Computed values

dried amorphous SiO2, with strained, exposed Si and 1.4 free OH per nm², reaction O-H* + Si2Cl6 → O-Si(SiCl3)Cl2* + HCl (first ligand exchange; SiCl3 = trichlorosilyl), 1.45 nm² cell
functional: HSE06-D3(BJ)//r2SCAN+rVV10 with a ωB97M-V cluster correction
remark: r2SCAN+rVV10 missed its lab check on barriers; one patch of a glass that a learned potential made
relative energy of the TS (separated reactants = 0): 0.03 eV
backward activation energy from the adsorbed product complex: 0.75 eV